NbW$_{3}$Se$_{8}$ in Imm2, orthorhombic, shear strain of +4.5% between the [001] and [010] directions; PBE+D3(BJ); strain energy E$_{s}$ 2.481 meV atom⁻¹; shear stress 0.787 GPa
LiPO$_{2}$ in P4mm, tetragonal; DFT-PBE; average electron effective mass 0.57 m_0
Zn3S2Se in P3m1, P3m1 order with 33% unlike pairs; PET-OMat-S (machine-learned potential); E$_{f}$ -0.77 eV per atom
ordered Ge$_{0.25}$Si$_{0.75}$O$_{2}$ in Immm, orthorhombic, +0.75% (001) biaxial strain; DFT-PBE; strain energy E$_{s}$ 2.193 meV atom⁻¹; direction-averaged in-plane stress σ$_{ip}$ (positive for tension) 5.333 GPa